Calculated properties

YAl2GaN4 (Cmmm) (on the lattice of ScAl2GaN4) was studied in revTPSS, where its conduction-band effective mass equals 0.40 mₑ.
Within HSE06+D3(BJ), C4H6N4O3S2 (P-1) (at 6 GPa) is found to have a conduction-band effective mass of 2.09 mₑ.